First-principles data

At the r2SCAN level, orthorhombic SrBCF in Cmce, orthorhombic shows a crystallographic density D$_{x}$ of 4.06 g/cc, an E$_{hull}$ (compound itself excluded from the hull) of 29 meV atom⁻¹ and an E$_{coh}$ of 5.92 eV/atom.
According to r2SCAN, tetragonal Pt$_{2}$Cs$_{2}$B in I4/mmm, tetragonal has a crystallographic density D$_{x}$ of 5.80 g/cc, an E$_{hull}$ (compound itself excluded from the hull) of 496 meV atom⁻¹, an E$_{coh}$ of 3.59 eV/atom and a D(E$_{F}$) of 0.45 per eV per atom.
According to r2SCAN+U, MnFeF6 in P21/c has a crystallographic density D$_{x}$ of 3.67 g/cc and an E$_{hull}$ (compound itself excluded from the hull) of 3 meV atom⁻¹.
According to r2SCAN+rVV10, rhombohedral Bi$_{2}$Au$_{3}$K$_{3}$ in R$\bar{3}$m, rhombohedral has a crystallographic density D$_{x}$ of 7.78 g/cc and an E$_{coh}$ of 2.82 eV/atom.
At the r2SCAN+rVV10 level, rhombohedral CaGe$_{3}$Br$_{8}$ in R$\bar{3}$m, rhombohedral shows a crystallographic density D$_{x}$ of 4.16 g/cc, an E$_{hull}$ (compound itself excluded from the hull) of 17 meV atom⁻¹ and an E$_{coh}$ of 3.17 eV/atom.
At the r2SCAN+rVV10 level, hexagonal Re$_{3}$Ta$_{3}$K$_{2}$Se$_{6}$ in P$\bar{6}$, hexagonal shows a crystallographic density D$_{x}$ of 8.56 g/cc, an E$_{hull}$ (compound itself excluded from the hull) of 164 meV atom⁻¹ and an E$_{coh}$ of 5.54 eV/atom.
According to r2SCAN, orthorhombic Ni$_{3}$Th$_{2}$Si$_{2}$ in Cmcm, orthorhombic has a crystallographic density D$_{x}$ of 9.25 g/cc, an E$_{hull}$ (compound itself excluded from the hull) of 17 meV atom⁻¹, an E$_{coh}$ of 5.78 eV/atom and a D(E$_{F}$) of 0.85 per eV per atom.
Experiment gives VF2 (P42/mnm) a density of 3.96 g/cm³ (293 K). According to r2SCAN+rVV10, trigonal VF$_{2}$ in P$\bar{3}$m1, trigonal has a crystallographic density D$_{x}$ of 4.09 g/cc, an E$_{hull}$ (compound itself excluded from the hull) of 101 meV atom⁻¹ and an E$_{coh}$ of 5.19 eV/atom.